[HSE06 hybrid DFT] Bi2 Se7 Sn4 (space group C2/m, #12): calculated bandgap energy = 0.00 eV